Simulation summary

Task: estimate the DFT-r2SCAN result for SnGe12Si3 in P3m1 (biaxial ε∥ = +3%, (0001) plane).
Answer: lowest optical-branch frequency at the BZ center (negative for an imaginary mode) 33.77 cm-1

Task: estimate the r2SCAN+D3(BJ)-ATM result for LuGa4N5 in I4/m.
Answer: lowest optical-branch frequency at the BZ center (negative for an imaginary mode) -217.2 cm-1, ⟨ε∞⟩ 7.938 and isotropically averaged refractive index n(λ → ∞) 2.817